We ran DFT (r2SCAN) on the C54 TiSi2(001) / 3.4 C atoms per nm² / C54 TiSi2(001) junction (listed from the bottom up, close-packed rows parallel, with a the shortest axis and c the longest) (remark: an idealized interface) and found that its net Bader charge per area of the C is -9.1 e/nm².